Computed values

Formula  Space group  Case  Theory  Remark  Result
substrate-free Hf₀.₅Zr₀.₅O₂ film 12 cation layers thick, cut parallel to the (001) plane of the monoclinic P21/c crystal  -  layered order with Hf and Zr each on every other plane, no surface passivation  r2SCAN+rVV10  not checked against measurements  ⟨d_M–O⟩ for μ_2-O at the lower-E_vac surface 2.03 Å; average Bader charge of O bonded to 2 cations at the surface with the lower vacuum level -1.27 e; ⟨d_M–O⟩ for μ_3-O at the lower-E_vac surface 2.05 Å; average Bader charge of O bonded to 3 cations at the surface with the lower vacuum level -1.28 e; ⟨d_M–O⟩ for μ_4-O at the lower-E_vac surface 2.24 Å; average Bader charge of O bonded to 4 cations at the surface with the lower vacuum level -1.37 e
alpha-aluminum oxide  No. 167  vacant O site (Va(O)), total spin moment of 1 μB in the +1 charge state and 0 μB in the 0 charge state  HSE06  such values missed their lab check  FWHM at 0 K of the luminescence from electron capture by a centre of charge +1 0.76 eV; 0 K emission peak width (FWHM) for capture of a VBM hole by the 0 charge state 0.79 eV
Si-terminated TiSi(210) slab with SiBr₂I₂ adsorbed (bulk axes b < c < a)  -  -  detailed balance with unit sticking on rev-vdW-DF2  this method missed its lab check on binding energies; an adsorbate has partly split; some starts fell apart, so it may be short-lived  log10(k_d/s⁻¹) for desorption at 200 °C -5.8; log10(k_d/s⁻¹) for desorption at 300 °C -1.9; log10(k_d/s⁻¹) for desorption at 400 °C 0.9
amorphous multicomponent oxide with In, Ga and Zn cations in a mole ratio of 3:1:1  -  In atom (neighbours O at 2.12, 2.14, 2.15, 2.21, 2.22 and 2.35 Å; nearest metal Ga at 2.90 Å), defect-free, melt-quenched sample 1  LAK ΔSCF on r2SCAN geometries  not checked against measurements; a learned potential made the glass  In 3d core-level shift (CLS) from the mean In binding energy in the pristine film 0.15 eV
P on Te's site in free-standing monolayer 2H-MoTe2  -  -  rev-vdW-DF2  a lower bound, as the guest's own compounds aren't counted; not checked against measurements  formation energy in the neutral charge state in the Mo-rich limit, with P referenced to black P 0.29 eV; formation energy in the neutral charge state in the Te-rich limit, with P referenced to black P 0.56 eV
amorphous Ga2O3  -  Ga atom (bonded to 6 O; 3.88 Å from the defect) at an O vacancy holding one H (charge -1; as H on metal; the missing O was bonded to 3 Ga; nearest metals Ga at 1.6 Å, Ga at 1.6 Å, Ga at 2.1 Å, Ga at 3.3 Å and Ga at 3.4 Å)  r2SCAN  not checked against measurements; a learned potential made the glass; metals trap two of the electrons, and in HSE06 such forms are almost never as stable as charge +1; without the cell's charged background, about 0.2 eV higher per unit of positive charge; with the core hole its sign may differ  Ga 1s XPS binding energy shift (initial-state approximation) referenced to the mean of all Ga sites in the defect-free film -0.64 eV; defect-induced initial-state shift in the Ga 1s binding energy of the same atom -0.14 eV
gas-phase abstraction Ru(PhEt)(chd) + H → Ru(cyclo[CH2CHCHCHCHCH])(PhEt) + H2  -  PhEt: ethylbenzene, chd: 1,3-cyclohexadiene  r2SCAN-D4//ωB97X-D3(BJ)  the same calculation in ωB97M-V missed its lab check on activation energies  enthalpy barrier at 298 K with respect to the free reactants on the doublet potential energy surface -18.1 kJ/mol
a-HfO₂, initial OH density 6.7 nm⁻², OH → Br exchange 6.7 nm⁻²  -  1.20 nm² supercell  r2SCAN+rVV10  a rebuilt layer, which a real surface needn't reach; one patch of a glass that a learned potential made  Q_Bader (mean, before modification) of surface Hf that ends up bonded to 1 added Br 2.68 e; average Bader charge on surface Hf atoms with 1 added Br, after surface modification 2.63 e; mean Hf–O back-bond length before modification, for back bonds that stay intact, surface Hf bonded to 1 of the added Br 2.104 Å; mean Hf–O back-bond length after modification, intact back bonds of surface Hf bonded to 1 added Br 2.118 Å
zinc-blende GeSi  No. 216  Cr-on-Si substitution (Cr(Si)), chemically ordered model, uncharged defects at 1E20/cm³, 2 unpaired e⁻ per defect  HSE06 (partly with r2SCAN force constants) + T-matrix and Boltzmann transport  the same calculation in r2SCAN missed its lab check; leaves out scattering by the defect's spin or reorientation; from a small supercell, whose images affect the defect strongly; the real, disordered material conducts heat much less well  mean inverse phonon lifetime at 0.5 THz from the defect mass difference alone 0.0010 ns⁻¹; mean inverse phonon lifetime at 1 THz from the defect mass difference alone 0.018 ns⁻¹; mean inverse phonon lifetime at 1.5 THz from the defect mass difference alone 0.11 ns⁻¹; mean inverse phonon lifetime at 2 THz from the defect mass difference alone 0.51 ns⁻¹; mean inverse phonon lifetime at 3 THz from the defect mass difference alone 6.4 ns⁻¹; mean inverse phonon lifetime at 4 THz from the defect mass difference alone 4.3 ns⁻¹
monoclinic zirconium dioxide  -  F–Cl defect pair (Fᵢ–Cl(O)), 0 charge state, on the oxygen site with 3 zirconium neighbors between 2.05 and 2.16 Å  r2SCAN  -  Bader charge of one Zr atom 2.1 Å from the defect center 2.64 e; Bader charge of one Zr atom 2.3 Å from the defect center 2.66 e; Bader charge of one O atom 2.4 Å from the defect center -1.35 e; Bader charge of one Zr atom 2.5 Å from the defect center 2.60 e; Bader charge of one O atom 2.7 Å from the defect center -1.30 e; Bader charge of one O atom 2.8 Å from the defect center -1.28 e
α-quartz silicon dioxide  No. 154  vacancy–As defect pair (Va(O)–As(Si)), overall spin moment 1 μB when the defect charge is +2, 0 μB when it is +1, metastable arrangement when it is +1  HSE06  it has rearranged away from the named sites; an unsure charge correction; such energies were too low in their lab check  vertical photoluminescence energy for electron capture at charge +2 5.42 eV; vertical hole photoionization energy of the defect in charge state +2 2.40 eV
tetragonal BaTiO3  P4mm  Zr on Ba's site, with the pure elements as reservoirs  HSE06  the perfect host is probably unstable at 0 K; a hybrid suits this metal reservoir poorly; not checked against measurements  ΔH_f (E_F = E_VBM + E_g/2) -1.87 eV; favoured charge state with the Fermi energy at the middle of the band gap 2 e; defect formation energy at the valence band maximum (q = +2) -5.24 eV; defect formation energy at the valence band maximum (q = +1) -1.97 eV